Simulation summary

[r2SCAN+rVV10] wurtzite GaN with Gd on 8.33% of the cation sites, (0001) film at +3% biaxial strain, one quasi-random Ga44Gd4N48 cell, single domain (remark: this method missed its lab check): effective thin-film piezoelectric coefficient d33,f (substrate-clamped, along the surface normal) = 5.00 pm/V
[RPBE//rev-vdW-DF2] CCHCH2CHCCH2CH2CHO + O → CCHCH2CHCCH2CH2CO + OH reaction with all species adsorbed on Ir(111): Ea relative to separately adsorbed reactants = 0.64 eV
[PBE0-D3(BJ)//ωB97X-D3(BJ)] polar dissociation of an isolated HfF4(C2H4) molecule to HfF3(C2H4)⁺ and F⁻ by electron impact (remark: not checked against measurements): thermodynamic threshold (T = 0 K) = 9.83 eV
[CCSD(T)//ωB97X-D3(BJ)] gaseous Si(OtBu), name: (tert-butoxo)silicon (remark: not checked against measurements): IP_vert = 6.33 eV, adiabatic ionization potential = 5.86 eV, E(neutral) − E(anion) with both at the neutral equilibrium geometry = 0.24 eV, EA_ad = 0.42 eV, first VDE of the corresponding monoanion = 0.54 eV
[DFT-r2SCAN] alpha-quartz SiO2 (P3221), Pb atom occupying a Si lattice site, overall spin moment 1 μB when the defect charge is -1, 0 μB when it is -2 (remark: such values missed their lab check): relaxation energy in charge state -1, from the equilibrium geometry of charge state -2 = 1.75 eV, relaxation energy in charge state -2, from the equilibrium geometry of charge state -1 = 1.60 eV
[r2SCAN molecular dynamics] chlorine-terminated silicon (100) in the 2×1 reconstruction (one Cl at each end of every dimer), one impact of a neutral 35 eV Ar atom, incident along the normal, on a line that passes 1.91 Å from Si 1.2 Å below the top and 0.14 Å from Si 2.5 Å below the top, slab at 0 K, depths below the host's highest atom, negative above it (remark: one trajectory, not a mean): kinetic energy (KE) of the bombarding particle after 31.4 fs = 33.62 eV, kinetic energy (KE) of the bombarding particle after 36.5 fs = 31.22 eV, kinetic energy (KE) of the bombarding particle after 48.7 fs = 8.00 eV, kinetic energy (KE) of the bombarding particle after 89.1 fs = 0.25 eV, kinetic energy (KE) of the bombarding particle after 254.7 fs = 0.10 eV, kinetic energy (KE) of the bombarding particle after 380.7 fs = 0.24 eV
[LAK on r2SCAN geometries] amorphous In-Zn oxide (In:Zn = 1:5), O atom (bonded to 1 In and 3 Zn at 1.93 to 2.14 Å), defect-free, quenched sample 2 (remark: such values missed their lab check; a learned potential made the glass): C_Q(¹⁷O) = 1.51 MHz
[r2SCAN with HSE06 band edges] ZrO2 (Pca21), interstitial Zn, with the pure elements as reservoirs (remark: a lower state may be missing; not checked against measurements): defect formation energy at mid-gap = 2.53 eV, most stable charge state with the Fermi level at midgap = 2 e
[r2SCAN with a full core hole] amorphous In-Zn-O with In:Zn = 1:1, mean spectrum of 8 random O atoms, quenched sample no. 1, free of defects, convolved with a 1 eV broadening function, energies calibrated on the observed peak of ZnO (remark: such values missed their lab check; a learned potential made the glass): E_onset (O K-edge, σ = 0.25 Mb) = 531.43 eV, centre of gravity of the oxygen K-edge X-ray absorption spectrum over 528–548 eV = 538.36 eV, photon energy of the 1st of 2 absorption maxima at the oxygen K edge = 533.4 eV, O K-edge XAS peak position (peak 2 of 2) = 538.2 eV
[TASK on r2SCAN+rVV10 geometries] 2H-MoS2 (P63/mmc) with 12.5% of the Mo atoms replaced by Re (2.3×10²¹ cm⁻³), layered bulk, periodic dopants (q = 0), undoped r2SCAN+rVV10 cell, w/o SOC (remark: not checked against measurements; the band edge that is followed isn't the host's outermost in this method): calculated undoped host band gap = 1.225 eV
[HSE06 ΔSCF on r2SCAN+rVV10 geometries] hydroxylated (0001) surface of α-Al2O3 with a bridging OH density of 15.3 nm⁻², N atom (in C6H6N; bonded to H and C, and to 2 Al of the surface; donating 2 H bonds to O) of the adsorbed product of the step OH* + aniline → NHPh* + H2O, coverage = 0.73/nm2 (remark: not checked against measurements; the product may have lower forms): N 1s XPS chemical shift vs. N bonded to 2 H and C in gas-phase aniline (C6H5NH2) = -3.72 eV
[RPBE ΔSCF on r2SCAN+rVV10 geometries] bare W(110), O atom (bonded to C and Hf) of intact adsorbed Hf(OMe)4, coverage 0.88 per nm² (remark: not checked against measurements): core-level O 1s binding-energy shift (relative to O bonded to C and Hf in gaseous Hf(OMe)4, after adding the adsorbate-free surface's work function) = -0.64 eV
[r2SCAN+rVV10//rev-vdW-DF2] reaction Ti(NH3)Cp2* → Ti(NH3)(Cp)* + (Cp)* on N/Ti-terminated TiN(100) (remark: this method puts whole depositions too far uphill): surface reaction energy ΔE, each adsorbate in its own cell = 0.03 eV
[r2SCAN + transition-state theory with r2SCAN vibrations] CaSi2 (R-3m), 0.2 at.% excess Ca (remark: this method missed its lab check on diffusion in compounds; a lower path may exist): activation energy for net-transport (non-tracer) diffusion of Ca in the basal plane at 300 °C = 2.64 eV, log10 D of Ca (D in cm²/s, net transport, not tracer) at 100 °C, perpendicular to the c axis = -39.6, log10 D of Ca (D in cm²/s, net transport, not tracer) at 300 °C, perpendicular to the c axis = -27.1, log10 D of Ca (D in cm²/s, net transport, not tracer) at 400 °C, perpendicular to the c axis = -23.5, basal-plane Arrhenius prefactor of the net-transport diffusivity of Ca, not tracer = 0.0001 cm²/s, basal-plane activation volume ΔV* of the net-transport diffusion coefficient of Ca (not the tracer coefficient) = -0.03 atomic volumes
[HSE06 on r2SCAN geometries] amorphous mixed oxide of indium, gallium and zinc in the atomic proportions 1:1:2, In atom (neighbours O at 2.05, 2.07, 2.07 and 2.11 Å; nearest metal Zn at 2.94 Å; 3.15 Å from the defect) at interstitial H (charge 0; as H on metal; nearest metals Zn at 1.8 Å, Ga at 2.7 Å, Zn at 2.9 Å, In at 2.9 Å and In at 3.2 Å) (remark: a learned potential made the glass; the structure isn't a minimum in HSE06; this method's Ga and In couplings were 30 to 70% too small in two measured radicals; the isotropic part lacks core polarization; this form is never the stable one in HSE06): A_iso(¹¹⁵In) = -25.2 MHz, principal ¹¹⁵In hyperfine coupling constant of least magnitude = -24.4 MHz, second-strongest principal hyperfine coupling to the indium-115 nucleus = -24.9 MHz, principal value of A(¹¹⁵In) with the largest magnitude = -26.3 MHz
[PW6B95-D3(BJ)//ωB97X-D3(BJ)] the reactant complex of the gas-phase oxidative addition Pt(PF3)3 + Si2H6 → Pt(SiH3)2(PF3)3, singlet (remark: not checked against measurements): enthalpy at 298 K with respect to the infinitely separated reactants = -31.1 kJ/mol
[transition-state theory on r2SCAN+rVV10] Ru(0001) (clean surface), reaction [C2H5S]* + HfCl4 → Cl* + [C2H5S]HfCl3 at a full inhibitor layer of ethanethiol (bound by EtSH → C2H5S* + ½ H2; 6.3 per nm²), 10 Pa gas pressure, 1.57 nm² cell (remark: not checked against measurements; from a constrained structure, not a true saddle; with estimated vibrations): log10 of the site-normalized net reaction rate in s⁻¹ at 150 °C, with competing channels neglected = -16.3, log10 of the site-normalized net reaction rate in s⁻¹ at 250 °C, with competing channels neglected = -13.3, log10 of the site-normalized net reaction rate in s⁻¹ at 350 °C, with competing channels neglected = -11.3
[HSE06 on r2SCAN geometries] non-crystalline InGaZnO4, O atom (bonded to 2 In, 1 Ga and 1 Zn; 3.07 Å from the defect) at an O vacancy holding two H (charge +2; as one H on metal and a hydroxyl; the missing O was bonded to 1 In, 1 Ga and 1 Zn; nearest metals Zn at 1.9 Å, Ga at 2.0 Å, In at 2.5 Å, Ga at 2.7 Å and Ga at 3.1 Å) (remark: such values missed their lab check; a learned potential made the glass): C_Q(¹⁷O) = -2.05 MHz
[DFT-r2SCAN] near-interface oxygen vacancy in a-Al2O3/a-InGa3Zn2O8, mixed Ga/In/Zn coordination (1/1/1), 4.9 Å inside a-InGa3Zn2O8 from interface 1 (remark: one site in one model; shallow levels aren't counted; a lower structure may be missing): most stable charge state over the full EF range of the a-InGa3Zn2O8 bandgap = 2 e
[unimolecular rate theory on r2SCAN-D4//PBE0-D3(BJ)] gaseous PtCl2, 10 Pa in 100 Pa N2 (remark: the same calculation in ωB97M-V missed its lab check on main-group rates; spin-orbit coupling is treated only roughly; the program warned about an electronic state): log₁₀ k_uni,tot (s⁻¹), upper bound for one-step decomposition at T = 100 °C = -41.3, log₁₀ k_uni,tot (s⁻¹), upper bound for one-step decomposition at T = 200 °C = -30.3, log₁₀ k_uni,tot (s⁻¹), upper bound for one-step decomposition at T = 300 °C = -23.2, log₁₀ k_uni,tot (s⁻¹), upper bound for one-step decomposition at T = 400 °C = -18.3
[DFT-HSE06] V_N–F complex near the Si(001)/Si3N4 interface, z = 0.1 Å into Si, with z = 0 at interface 1 (remark: one site in one model; this method missed its lab check): one third of the trace of the 29Si hyperfine tensor A, atom with the most spin, charge state +1 = -121.7 MHz
[LAK on r2SCAN geometries] heavily doped SiGe (F-43m) with 1.56% substitution of Ge by B ([B] = 3.7×10²⁰ cm⁻³), ordered alloy, neutral dopants in a periodic supercell, undoped r2SCAN lattice parameters, without SOC (remark: not checked against measurements): number of mobile holes per impurity atom = 1
[r2SCAN + harmonic transition-state theory] W2C (P-31m), H diffusing interstitially, tunneling neglected, fastest direction, which lies in the (001) plane, at 1 bar H2, assuming a dilute solution and no compound formation (remark: not checked against measurements; reaching this path from the most stable site may cost more): base-10 logarithm of the permeability in atoms per meter per second at 100 °C = 5.5, base-10 logarithm of the permeability in atoms per meter per second at 400 °C = 11.5, base-10 logarithm of the permeability in atoms per meter per second at 800 °C = 14.2
[r2SCAN with spin–orbit coupling + Boltzmann transport] Ta3B2 (P4/mbm) (remark: the same calculation in r2SCAN missed its lab check): phonon-limited electrical resistivity along a at 373 K = 15.9 μΩ·cm, phonon-limited electrical resistivity along c at 373 K = 9.04 μΩ·cm, average electrical resistivity over crystal directions at 373 K, phonon scattering only = 12.7 μΩ·cm
[LAK on r2SCAN geometries] amorphous mixed oxide of indium, gallium and zinc in the atomic proportions 10:1:1, Ga atom (bonded to 5 O at 1.86 to 2.12 Å), defect-free, melt-quenched sample 1 (remark: such values missed their lab check; a learned potential made the glass): ⁷¹Ga C_Q = -22.3 MHz
[DFT-r2SCAN] Heusler Ni2ZnGe (remark: not checked against measurements): G/A (ballistic) across (001) = 1.06 ×10¹⁵ S/m², G/A (ballistic) across (110) = 1.04 ×10¹⁵ S/m², G/A (ballistic) across (111) = 1.05 ×10¹⁵ S/m², direction-averaged specific Sharvin conductance = 1.05 ×10¹⁵ S/m²
[HSE06-D3(BJ)//r2SCAN+rVV10] Ge(100)-(2×1), with one H on each dimer atom, etch step (*Ge)2(*GeH)GeH + HCl(g) → (*Ge)2GeHCl + *GeH2 (HCl breaking the Ge-Ge dimer bond), 1.28 nm² cell (remark: r2SCAN+rVV10 missed its lab check on barriers; a lower path may exist): forward barrier from the adsorbed state = 1.49 eV, E(TS) − E(separated reactants) = 1.29 eV, reverse barrier = 1.88 eV, overall energy barrier (largest rise from any state to a later one) = 1.49 eV
[ωB97M-V//ωB97X-D3(BJ)] gaseous SnHEt3, name: triethylhydridotin: positive-ion energy change on relaxing from the neutral's geometry = -0.90 eV
[DD-RSH-CAM] zinc-blende GeSi, Mn at an interstitial site (remark: a lower state may be missing; a less sure level; may be too deep; less sure for a partly filled d or f shell; this method missed its lab check): (+/0) donor level above the valence band = 0.98 eV, (+/0) donor level below the conduction band = 0.03 eV
[ωB97M-V//r2SCAN+rVV10] NH3 adsorbate on NH2/NH-terminated β-Si3N4(0001) (6.0 NH2 nm⁻², 6.0 NH nm⁻²), not dissociated, surface concentration 0.67E14 cm-2 (remark: not checked against measurements): adsorption energy (negative if bound) = -0.27 eV
[rev-vdW-DF2] the reaction CH3OH* → CH3* + OH* on Al-terminated γ-TiAl(110) (remark: not checked against measurements): surface reaction energy ΔE, each adsorbate in its own cell = -1.14 eV
[HSE06-D3(BJ) on r2SCAN+rVV10 geometries] R-type (parallel) bilayer InSe sliding from the AbbA BccB state to the AbbA CaaC state, with +4% biaxial strain applied, stacking notation starts at the bottom, capitals mark anions (remark: not checked against measurements): change in the electrostatic potential jump, upper minus lower vacuum = -62.4 mV, switchable out-of-plane polarization P_2D (half the absolute change in dipole per area) = 0.276 pC/m